Computed values

We ran transition-state theory on ωB97M-V//r²SCAN+rVV10 with a CCSD(T) cluster correction on the reaction O-Si(OMe)3* + H2O → O-Si(OH)(OMe)2* + MeOH (co-reactant's ligand exchange; following O-H* + Si(OMe)4 → O-Si(OMe)3* + MeOH; the grafted Si is bonded to one O of the surface) on amorphous SiO2 with 4.1 OH per nm² (1.45 nm² cell) (remark: r2SCAN+rVV10 missed its lab check on barriers; a higher saddle may lie on the way; one patch of a glass that a learned potential made) and found that its log10 of the reaction rate per free site in s⁻¹ from the gas at 1 Torr and 100 °C is -9.0, its log10 of the reaction rate per free site in s⁻¹ from the gas at 1 Torr and 200 °C is -6.9, its log10 of the reaction rate per free site in s⁻¹ from the gas at 1 Torr and 300 °C is -5.6, its log10 of the reaction rate per free site in s⁻¹ from the gas at 1 Torr and 400 °C is -4.6, its log10 of the surface reaction rate constant in s⁻¹, starting from the adsorbed state, at 100 °C is -3.7 and its log10 of the surface reaction rate constant in s⁻¹, starting from the adsorbed state, at 200 °C is -0.7.